Simulation summary

Crystal & Symmetry & Theory & Remark & Result \\
\hline
ordered AlP$_{0.5}$Sb$_{0.5}$ & P3m1 & PET-MAD-S 1.6 (machine-learned potential) & - & G$_{VRH}$ 34.04 GPa; E$_{VRH}$ 86.66 GPa; single-crystal elastic constant C11 108.5 GPa; single-crystal elastic constant C12 43.11 GPa; single-crystal elastic constant C13 32.79 GPa; single-crystal elastic constant C33 139.1 GPa \\
Cu2VGaO4 & P-6m2 & MACE-MPA-0 (machine-learned potential) & without LO-TO splitting & ω$_{max}$(Γ) 653 cm⁻¹ \\
Y$_{2}$SeO$_{6}$ & I$\bar{4}$2m & r²SCAN & - & lattice parameter a 4.033 angstrom; lattice parameter c 14.94 angstrom; mass density 4.822 g/cc; average nearest-neighbor distance ⟨d$_{NN}$⟩ 1.919 angstrom; shortest Y–X distance (X in the first shell) 2.267 angstrom; maximum distance from Y to its first-shell neighbors 2.299 angstrom \\
Mg6Zn4Se2TeS7 & Pm & r²SCAN & - & cell volume per atom 23 Å³/atom \\